{"compound": "gaseous SeCl(NHtBu)", "system": "name: (tert-butylamido)chloroselenium", "method": "ωB97M-V//ωB97X-D3(BJ)", "proportion of Se 4p character in the vertically ionised molecular orbital [%]": 76, "proportion of Cl 3p character in the vertically ionised molecular orbital [%]": 19, "root-mean-square orbital radius r_rms of the electron removed by vertical ionization [Å]": 1.7}